Computed values

baddeleyite (ZrO2), defect pair of Ge replacing Zr and Sc replacing Zr, charge 0, spin 1/2, about C1 symmetry
functional: r2SCAN on HSE06 geometries
remark: a lower, rearranged state exists
spin population summed over all Ge atoms: -0.01 electrons
spin population summed over all O atoms: 1.03 electrons
spin population summed over all Sc atoms: 0.00 electrons
spin population summed over all Zr atoms: -0.02 electrons

α-quartz SiO2 (space group #154), defect pair of Ge replacing Si and S replacing O, charge +1, spin 1/2, about C1 symmetry
functional: PBEsol on HSE06 geometries
spin population summed over all Ge atoms: 0.00 electrons
spin population summed over all O atoms: 0.31 electrons
spin population summed over all S atoms: 0.69 electrons
spin population summed over all Si atoms: 0.00 electrons

zinc-blende SiGe (space group F-43m), Mn on Si's site, an ordered alloy, charge -2, spin 5/2, about Td symmetry
functional: HSE
spin population summed over all Ge atoms: 0.15 electrons
spin population summed over all Mn atoms: 4.65 electrons
spin population summed over all Si atoms: 0.20 electrons

cubic Y2O3, defect pair of Ge replacing Y and Ge replacing Y, charge +1, spin 1/2, on the Y site with 6 O at a mean 2.28 Å and the Y site with 6 O at a mean 2.28 Å, about C1 symmetry
functional: PBEsol on HSE06 geometries
remark: this charge is never the stable one
spin population summed over all Ge atoms: 0.44 electrons
spin population summed over all O atoms: 0.51 electrons
spin population summed over all Y atoms: 0.06 electrons

quartz-type GeO2, defect pair of Y replacing Ge and an O vacancy, charge 0, spin 1/2, about C1 symmetry
functional: DD-PBE0 on HSE06 geometries
remark: this charge is never the stable one
spin population summed over all Ge atoms: 0.55 electrons
spin population summed over all O atoms: 0.45 electrons
spin population summed over all Y atoms: 0.00 electrons

diamond cubic Si (space group Fd-3m), Ge on Si's site next to Se on Si's site, charge +1, spin 1/2, about C3v symmetry
functional: r2SCAN on HSE06 geometries
remark: probably depends on the cell's size
spin population summed over all Ge atoms: 0.14 electrons
spin population summed over all Se atoms: 0.02 electrons
spin population summed over all Si atoms: 0.84 electrons